Computed values

Compound	Space group	Case	Functional	Remark	Result
Cd5SSeTe3	#160	-	PET-MAD-S 1.6 (machine-learned potential)	-	VRH shear modulus G 13.59 GPa; Hill-averaged Young's modulus 36.82 GPa; elastic stiffness constant C11 63.60 GPa; elastic stiffness constant C12 31.40 GPa; elastic stiffness constant C13 29.92 GPa; elastic stiffness constant C33 71.51 GPa
CuLiN	#31	-	SevenNet-0 (machine-learned potential)	doubtful: it relaxed to a cell whose proportions differ from the given one's by over 8%	VRH shear modulus G 29.58 GPa; Hill-averaged Young's modulus 80.10 GPa; Poisson's ratio (Voigt–Reuss–Hill average) 0.354; polycrystalline longitudinal elastic wave velocity v_l 5.518 km/s; v_t (polycrystal) 2.622 km/s; elastic-constant Debye temperature T_D 396.4 K
PtCdSi	#62	-	MACE-MPA-0 (machine-learned potential)	doubtful: it relaxed to a cell whose proportions differ from the given one's by over 8%	VRH shear modulus G 29.29 GPa; Hill-averaged Young's modulus 81.22 GPa; Poisson's ratio (Voigt–Reuss–Hill average) 0.387; polycrystalline longitudinal elastic wave velocity v_l 3.825 km/s; v_t (polycrystal) 1.645 km/s; elastic-constant Debye temperature T_D 214.5 K
Ag3Pt4W	#139	-	PET-OMat-S (machine-learned potential)	-	VRH shear modulus G 59.13 GPa; Hill-averaged Young's modulus 159.0 GPa; elastic stiffness constant C11 228.5 GPa; elastic stiffness constant C12 146.2 GPa; elastic stiffness constant C13 140.8 GPa; elastic stiffness constant C33 221.2 GPa
CuRh2Ti3	#164	-	MACE-MPA-0 (machine-learned potential)	-	VRH shear modulus G 22.11 GPa; Hill-averaged Young's modulus 63.46 GPa; elastic stiffness constant C11 223.9 GPa; elastic stiffness constant C12 145.8 GPa; elastic stiffness constant C13 122.2 GPa; elastic stiffness constant C33 236.9 GPa
FeB2 (iron diboride)	#191	lattice fixed to that of TaB2	PET-OMat-S (machine-learned potential)	-	VRH shear modulus G 37.65 GPa; Hill-averaged Young's modulus 101.0 GPa; elastic stiffness constant C11 356.9 GPa; elastic stiffness constant C12 149.4 GPa; elastic stiffness constant C13 82.40 GPa; elastic stiffness constant C33 59.66 GPa
CoPd2Zr	#123	-	MACE-MPA-0 (machine-learned potential)	-	VRH shear modulus G 83.54 GPa; Hill-averaged Young's modulus 216.6 GPa; elastic stiffness constant C11 257.2 GPa; elastic stiffness constant C12 144.1 GPa; elastic stiffness constant C13 129.6 GPa; elastic stiffness constant C33 274.9 GPa
Rh5Mn	P-3m1	-	SevenNet-l3i5 (machine-learned potential)	-	VRH shear modulus G 85.91 GPa; Hill-averaged Young's modulus 222.7 GPa; elastic stiffness constant C11 307.2 GPa; elastic stiffness constant C12 109.7 GPa; elastic stiffness constant C13 108.1 GPa; elastic stiffness constant C33 378.0 GPa
Mg2Zn3S4Se	I-4m2	-	PET-OMat-S (machine-learned potential)	-	VRH shear modulus G 24.60 GPa; Hill-averaged Young's modulus 64.94 GPa; elastic stiffness constant C11 102.3 GPa; elastic stiffness constant C12 27.38 GPa; elastic stiffness constant C13 49.31 GPa; elastic stiffness constant C33 84.07 GPa
Rh7Sn	Fm-3m	-	GFN1-xTB (tight binding)	-	VRH shear modulus G 99.24 GPa; Hill-averaged Young's modulus 257.5 GPa; elastic stiffness constant C11 308.0 GPa; elastic stiffness constant C12 163.8 GPa; elastic stiffness constant C44 122.9 GPa; Poisson's ratio (Voigt–Reuss–Hill average) 0.297
ZnPbSeTe	#9	-	PET-OMAD-S (machine-learned potential)	-	VRH shear modulus G 13.26 GPa; Hill-averaged Young's modulus 35.11 GPa; Poisson's ratio (Voigt–Reuss–Hill average) 0.324; polycrystalline longitudinal elastic wave velocity v_l 2.686 km/s; v_t (polycrystal) 1.372 km/s; elastic-constant Debye temperature T_D 150.3 K
Fe4C2AsSe	#187	-	MACE-MPA-0 (machine-learned potential)	-	VRH shear modulus G 20.26 GPa; Hill-averaged Young's modulus 57.16 GPa; elastic stiffness constant C11 186.7 GPa; elastic stiffness constant C12 98.92 GPa; elastic stiffness constant C13 64.03 GPa; elastic stiffness constant C33 149.0 GPa
Al2Ca3P4	#15	-	DFT-PBEsol	-	VRH shear modulus G 37.24 GPa; Hill-averaged Young's modulus 92.84 GPa; Poisson's ratio (Voigt–Reuss–Hill average) 0.246; polycrystalline longitudinal elastic wave velocity v_l 6.615 km/s; v_t (polycrystal) 3.837 km/s
AlFe3Ta2	#123	-	PET-OMat-S (machine-learned potential)	-	VRH shear modulus G 82.69 GPa; Hill-averaged Young's modulus 217.9 GPa; elastic stiffness constant C11 294.9 GPa; elastic stiffness constant C12 161.6 GPa; elastic stiffness constant C13 142.0 GPa; elastic stiffness constant C33 313.9 GPa
ordered SnSe1.25S0.75	#6	-	PET-MAD-S 1.6+D3(BJ) (machine-learned potential)	-	VRH shear modulus G 19.89 GPa; Hill-averaged Young's modulus 50.42 GPa; Poisson's ratio (Voigt–Reuss–Hill average) 0.267
AgSn5Sb4	I4/mmm	-	PET-OMat-S (machine-learned potential)	-	VRH shear modulus G 17.85 GPa; Hill-averaged Young's modulus 47.95 GPa; elastic stiffness constant C11 77.15 GPa; elastic stiffness constant C12 55.72 GPa; elastic stiffness constant C13 20.88 GPa; elastic stiffness constant C33 110.3 GPa
IrMgF6	#148	-	SevenNet-0 (machine-learned potential)	-	VRH shear modulus G 24.85 GPa; Hill-averaged Young's modulus 55.48 GPa; elastic stiffness constant C11 48.33 GPa; elastic stiffness constant C12 -5.10 GPa; elastic stiffness constant C13 20.95 GPa; elastic stiffness constant C33 69.11 GPa
NbTi3Si2	#67	-	PET-OMat-S (machine-learned potential)	-	VRH shear modulus G 92.45 GPa; Hill-averaged Young's modulus 230.1 GPa; largest normal-mode wavenumber at the simulation cell's Brillouin-zone center 428.4 cm⁻¹; total-energy difference E − E(ordered Fmm2) 3.765 meV per atom; Poisson's ratio (Voigt–Reuss–Hill average) 0.244; polycrystalline longitudinal elastic wave velocity v_l 7.311 km/s
Cu3Au4Co	#156	-	PET-OMat-S (machine-learned potential)	-	VRH shear modulus G 23.72 GPa; Hill-averaged Young's modulus 67.31 GPa; elastic stiffness constant C11 172.5 GPa; elastic stiffness constant C12 134.4 GPa; elastic stiffness constant C13 106.8 GPa; elastic stiffness constant C33 200.1 GPa
Mg3Be3SeTe5	#156	-	MACE-MPA-0 (machine-learned potential)	-	VRH shear modulus G 19.28 GPa; Hill-averaged Young's modulus 51.49 GPa; elastic stiffness constant C11 82.86 GPa; elastic stiffness constant C12 36.24 GPa; elastic stiffness constant C13 31.75 GPa; elastic stiffness constant C33 104.6 GPa
WMoRu2	P4/mmm	-	SevenNet-l3i5 (machine-learned potential)	-	VRH shear modulus G 67.01 GPa; Hill-averaged Young's modulus 185.7 GPa; elastic stiffness constant C11 407.8 GPa; elastic stiffness constant C12 135.6 GPa; elastic stiffness constant C13 254.3 GPa; elastic stiffness constant C33 356.9 GPa
HfRh4Cu2Si	P4/mmm	-	MACE-MPA-0 (machine-learned potential)	-	VRH shear modulus G 76.70 GPa; Hill-averaged Young's modulus 205.9 GPa; elastic stiffness constant C11 319.3 GPa; elastic stiffness constant C12 145.1 GPa; elastic stiffness constant C13 196.3 GPa; elastic stiffness constant C33 244.0 GPa
Na2TiF6	P-31m	-	DFT-PBEsol	-	VRH shear modulus G 25.04 GPa; Hill-averaged Young's modulus 63.62 GPa; elastic stiffness constant C11 72.29 GPa; elastic stiffness constant C12 26.83 GPa; elastic stiffness constant C13 35.19 GPa
Mn4YBaP4	#123	external pressure of 3 GPa	DFT-HSE06	doubtful	VRH shear modulus G 43.69 GPa; Hill-averaged Young's modulus 108.9 GPa; elastic stiffness constant C11 144.3 GPa; elastic stiffness constant C12 54.54 GPa; elastic stiffness constant C13 38.65 GPa; elastic stiffness constant C33 104.8 GPa
HgAuY4	#123	-	MACE-MPA-0 (machine-learned potential)	-	VRH shear modulus G 23.53 GPa; Hill-averaged Young's modulus 61.75 GPa; elastic stiffness constant C11 83.65 GPa; elastic stiffness constant C12 32.73 GPa; elastic stiffness constant C13 45.76 GPa; elastic stiffness constant C33 77.85 GPa
Sc3Pt2Ag	P4/mmm	-	MACE-MPA-0 (machine-learned potential)	-	VRH shear modulus G 37.08 GPa; Hill-averaged Young's modulus 99.21 GPa; elastic stiffness constant C11 134.9 GPa; elastic stiffness constant C12 88.37 GPa; elastic stiffness constant C13 83.21 GPa; elastic stiffness constant C33 137.1 GPa
NbTiLaO6	#163	-	DFT-r2SCAN	-	VRH shear modulus G 55.79 GPa; Hill-averaged Young's modulus 148.7 GPa; elastic stiffness constant C11 279.6 GPa; elastic stiffness constant C12 141.2 GPa; elastic stiffness constant C13 96.09 GPa
BiLi5O5	#12	-	MACE-MPA-0 (machine-learned potential)	-	VRH shear modulus G 50.81 GPa; Hill-averaged Young's modulus 126.0 GPa; Poisson's ratio (Voigt–Reuss–Hill average) 0.240; polycrystalline longitudinal elastic wave velocity v_l 5.814 km/s; v_t (polycrystal) 3.399 km/s; elastic-constant Debye temperature T_D 502.9 K
LiHF2 (lithium bifluoride)	#166	-	SevenNet-0 (machine-learned potential)	-	VRH shear modulus G 17.42 GPa; Hill-averaged Young's modulus 45.59 GPa; elastic stiffness constant C11 53.46 GPa; elastic stiffness constant C12 16.38 GPa; elastic stiffness constant C13 24.59 GPa; elastic stiffness constant C33 168.5 GPa
Co7Hf	#187	-	MACE-MPA-0 (machine-learned potential)	-	VRH shear modulus G 61.23 GPa; Hill-averaged Young's modulus 165.4 GPa; elastic stiffness constant C11 272.9 GPa; elastic stiffness constant C12 162.8 GPa; elastic stiffness constant C13 116.3 GPa; elastic stiffness constant C33 322.0 GPa
Nb3TaTi4	P4/mmm	-	MACE-MPA-0 (machine-learned potential)	doubtful: it relaxed to a cell whose proportions differ from the given one's by over 8%	VRH shear modulus G 16.02 GPa; Hill-averaged Young's modulus 45.74 GPa; elastic stiffness constant C11 114.4 GPa; elastic stiffness constant C12 104.5 GPa; elastic stiffness constant C13 88.67 GPa; elastic stiffness constant C33 162.6 GPa
Sc4RhCu3	P4/mmm	-	MACE-MPA-0 (machine-learned potential)	-	VRH shear modulus G 44.35 GPa; Hill-averaged Young's modulus 114.4 GPa; elastic stiffness constant C11 143.6 GPa; elastic stiffness constant C12 65.13 GPa; elastic stiffness constant C13 61.47 GPa; elastic stiffness constant C33 151.9 GPa